DFT results

trigonal ordered MoPtSe₃.₅Te₀.₅ (space group P3m1, #156); rev-vdW-DF2; ΔE_f -0.30 eV per atom
monoclinic intermetallic Ag₂CuAu₉ (space group C2/m, #12), (100) in-plane biaxial strain of +1.5%, no out-of-plane cell relaxation; EAM (force field); strain energy per atom 7.563 meV per atom; average in-plane stress (tensile positive) 4.675 GPa
Cr3SnN (space group Pm-3m); DFT-PBEsol; magnetic moment 0.00 Bohr magnetons per atom
monoclinic TiSnPtSe₆ (titanium tin platinum selenide) (space group Cm, #8); r2SCAN+rVV10; ΔE_f -0.70 eV per atom
tetragonal intermetallic Nb₈Mn (space group I4/mmm, #139); DFT-r2SCAN; crystal density 8.583 g/cm3; mean NN distance 2.757 Å; cell parameter a 9.765 Å; cell parameter along the c axis 3.239 Å; average nearest-neighbor distance at the 8-coordinate Mn site 2.722 Å
tetragonal Ti₂Cu₄Ni₂B (titanium copper nickel boride) (space group I4/mmm, #139); BEEF-vdW; mean density of states in a window of roughly ±0.2 eV centred on E_F 1.221 states/eV per atom
GaB2 (space group P6/mmm); MACE-MPA-0 (machine-learned potential); elastic modulus C44 16.03 GPa; polycrystalline Poisson's ratio ν (Hill average) 0.389
hexagonal MgPdO₃ (magnesium palladium oxide) (space group P6₃/mmc, #194); MACE-MPA-0 (machine-learned potential) (remark: without LO-TO splitting); top zone-centre optical mode 675 1/cm
monoclinic intermetallic Fe₃CoPt₂ (space group P2/m, #10); DFT-PBEsol; cell parameter a 4.394 Å; cell length b 2.707 Å; cell parameter along the c axis 6.398 Å; crystal density 13.55 g/cm3; mean NN distance 2.472 Å; angle between the a and c axes of the conventional cell 96.82 degrees
cubic NaTlRuF₆ (sodium thallium ruthenium fluoride) (space group F4̄3m, #216); SevenNet-l3i5 (machine-learned potential) (remark: without LO-TO splitting); top zone-centre optical mode 533 1/cm
ludlockite PbFe₄As₁₀O₂₂, biaxial ε_∥ = +1%, (001) plane; r2SCAN+rVV10 (remark: not the ground state); magnetic moment 0.54 Bohr magnetons per atom
tetragonal VSiSe (space group P4/nmm, #129); DFT (LDA); volume per atom 15.6 Å³/atom
tetragonal ordered Ge₀.₅Sn₀.₅Te (space group P4/mmm, #123); revTPSS; volume per atom 28.6 Å³/atom
triclinic BeCu₂ZrS₄ (beryllium copper zirconium sulfide) (space group P1, #1); DFT-PBEsol; ΔE_f -0.89 eV per atom
rhombohedral intermetallic PtAl (space group R3̄m, #166), using the PtCu cell parameters; SevenNet-l3i5 (machine-learned potential); bulk modulus 268 GPa
PdPt4 (space group C2/m), at 12 GPa; PET-OMat-S (machine-learned potential); volume per atom 14.8 Å³/atom